First-principles data

Compound; Symmetry; Theory; Result
Ti3MoCu2; P-3m1; EAM (force field); "G_Hill 42.70 GPa; VRH Young's modulus 113.7 GPa; elastic tensor component C11 192.0 GPa; elastic tensor component C12 85.26 GPa; elastic tensor component C13 60.04 GPa; elastic tensor component C33 220.0 GPa"
Hf2TaWC4; C2/m; SevenNet-0 (machine-learned potential); "G_Hill 109.4 GPa; VRH Young's modulus 291.5 GPa; ν_H 0.333; longitudinal acoustic velocity (polycrystalline average) 5.630 km/s; aggregate shear-wave velocity V_S 2.820 km/s; θ_D^el 415.8 K"